Calculated properties

Formula  Symmetry  System  Functional  Density of states within about 0.4 eV of the Fermi energy [states/eV per atom]
Y5ScAl4  #123  -  rev-vdW-DF2  0.770
BaY3Ru  P63/mmc  neutral Ru vacancy, 30-atom cell  PBEsol  1.023
NbRh5Si  #123  -  HSE06  0.504
HfTe3  #11  Hf-site Nb (NbHf), 1-in-8 replacement  rVV10  0.338